First-principles data

Q: What does hybrid DFT (HSE06) give for a selenium–bismuth defect pair (SeSi–BiSi) in Si (defect charge 0, electron spin 1/2, point symmetry close to C_3v) (remark: probably depends on the cell's size)?
A: The total spin-up minus spin-down population of the Bi atoms is 0.01 electrons, the total spin-up minus spin-down population of the Se atoms is 0.03 electrons and the total spin-up minus spin-down population of the Si atoms is 0.96 electrons.